Ag6Zn7 in I4/mmm, (112) surface by DFT (PBEsol) -> surface energy 1.07 J/m2
SrIn₂Se₄ in #70, (121) slab by r2SCAN meta-GGA -> surface energy 0.40 J/m2
In₆S₇ in #11, (102̄) slab by r2SCAN+rVV10 -> surface energy 0.43 J/m2
β-Mn-type Mo₃Re₂C, (310) slab by r2SCAN meta-GGA -> surface energy 2.92 J/m2
Nb₄SiC₂ in #63, (130) slab by r2SCAN meta-GGA -> surface energy 1.94 J/m2
Y₂SbTe in #123, (110) slab by r2SCAN meta-GGA -> surface energy 0.52 J/m2
Zn₂CoTa₂O₈ in #15, (100) slab by r2SCAN meta-GGA -> surface energy 0.76 J/m2
Th2S3-type Ti₂O₃, (101) slab by r2SCAN meta-GGA -> surface energy 1.53 J/m2
P2TeSe2 in C2/m, (401) surface by r2SCAN+rVV10 -> surface energy 0.21 J/m2
NbIBr₂Cl in #71, (112) slab by r2SCAN+rVV10 -> surface energy 0.19 J/m2
HfTi₂N in #65, (100) slab by r2SCAN meta-GGA -> surface energy 2.06 J/m2
CuIn₃Sb₂Te₂ in #115, (001) slab by r2SCAN+rVV10 (remark: may be polar) -> surface energy 0.83 J/m2
Ag₂HgSiSe₂S₂ in #31, (110) slab by r2SCAN+rVV10 -> surface energy 0.29 J/m2
Hf₂MoAl₃ in #194, (213̄0) slab by r2SCAN meta-GGA -> surface energy 1.91 J/m2
TaW₇ in #229, (211) slab by r2SCAN meta-GGA -> surface energy 3.71 J/m2
Li2CrO4 in Pmn21, (110) surface, no spin by r2SCAN meta-GGA -> surface energy 0.30 J/m2
rock-salt TiO, (100) slab by r2SCAN meta-GGA (remark: perhaps lowered by a distortion) -> surface energy 0.89 J/m2
CaTi₄O₉ in #85, (001) slab by r2SCAN+rVV10 -> surface energy 0.63 J/m2
Mg2SnGeN4 in Pmn21, (010) surface by r2SCAN meta-GGA -> surface energy 1.36 J/m2
LaPtIn in #189, (112̄0) slab by r2SCAN meta-GGA -> surface energy 1.07 J/m2
NiPdSi₂ in #26, (111) slab, no spin by r2SCAN+rVV10 -> surface energy 1.79 J/m2
ZrTi₃N₃ in #160, (011̄5) slab by r2SCAN meta-GGA -> surface energy 1.78 J/m2
SrAu2SiSe4 in C2221, (001) surface by r2SCAN+rVV10 -> surface energy 0.46 J/m2
AgFeCl₅ in #15, (101̄) slab by r2SCAN+rVV10 -> surface energy 0.24 J/m2